Ba2Zr3O8 (C2/m), neutral O vacancy (site 1 of 3), 26-atom cell, from the pure elements / HSE06 (remark: doubtful: it includes the strain energy of another functional's geometry) / ΔE_f 6.63 eV
SnPtS4 (P3m1), neutral Pt vacancy, 24-atom cell, from the pure elements / MACE-MPA-0+D3(BJ) (machine-learned potential) / ΔE_f 3.87 eV